DFT results

HSE06 at r2SCAN's lattice gives the P vacancy neighboring a Be atom occupying an In lattice site (V_P–Be_In) in indium phosphide (C3v-symmetric defect, net charge +2) (remark: the defect has a further local mode, which wasn't calculated; further local modes may be missing) an average distance between the defect Be and its 3 neighbouring P atoms in a supercell of 64 lattice sites sampled at a single k-point of 2.169 Å.